Simulation summary

An In atom (bonded to 6 O; 3.91 Å from the defect) at interstitial H (charge +1; as a hydroxyl; nearest metals Zn at 2.4 Å, In at 2.7 Å, Zn at 2.9 Å, Ga at 3.0 Å and Zn at 3.0 Å) in amorphous InGaZnO4 (cooled at 3 K/ps) was studied in LAK on r2SCAN geometries (remark: such values missed their lab check, which had only other elements; a learned potential made the glass; includes a lasting rearrangement of the glass), where its quadrupole coupling C_Q of ¹¹⁵In equals -114 MHz.